At the DFT (r2SCAN) level, NaCuF₄ in P2₁/c shows a share of F p in the valence edge of 77 %.